Calculated properties

| Formula | Symmetry | experiment | Functional | Bulk modulus [GPa] |
|---|---|---|---|---|
| ordered Ga1.5Al1.5AsN2 | Cm, #8 | - | PET-OMAD-S (machine-learned potential) | 134 |
| MoHfN2 | P-6m2, #187 | - | PET-OMat-S (machine-learned potential) | 286 |
| AlNiCo | P3m1, #156 | - | EAM (force field) | 186 |
| ordered CdTe0.75Se0.25 | P-43m, #215 | - | DFT-LDA | 49 |
| Si6SnGe5 | P31m | - | DFT (PBE) | 70 |
| CoFeTa9S6 | P-6, #174 | - | SevenNet-l3i5 (machine-learned potential) | 99 |
| Be2CdZnTe3Se | Cm | - | PET-OMat-S (machine-learned potential) | 49 |
| BaSr2Co3O6 | C2 | - | rigid-ion Morse (force field) | 71 |
| AlGa2N2Sb | Cm, #8 | - | MACE-MPA-0 (machine-learned potential) | 43 |
| VTaP2 | Imm2, #44 | - | DFT (PBEsol) | 203 |
| Ag2CuSn | Pmm2 | - | MACE-MPA-0 (machine-learned potential) | 74 |
| Cu2NF | P-4m2, #115 | - | DFT (PBEsol) | 118 |
| Al3CuNi | P-3m1, #164 | - | DFT (PBEsol) | 128 |
| PdPt3S4 | Fmmm | - | r2SCAN meta-GGA | 135 |
| C | Fd-3m, #227 | bulk modulus 442 GPa (cubic, 298 K) | AM05 | 452 |
| Si4Ge2CSn | Cm | - | MACE-MPA-0 (machine-learned potential) | 75 |